Computed values

| formula | symmetry | functional | result |
|---|---|---|---|
| La₆UO₁₂ | No. 148 | DFT-r2SCAN | density 6.62 g/cm³; energy above competing phases -54 meV/atom; cohesive energy 7.06 eV/atom |
| Zr₅Si₃C(101̄1) surface | No. 193 | DFT-r2SCAN | work function 3.28 eV |
| MgIn2S4 | Pnma | DFT-HSE06 | calculated band gap 2.74 eV |
| Ra₂Zr₆N₉ | No. 2 | DFT-r2SCAN | net moment 0.00 μB/atom |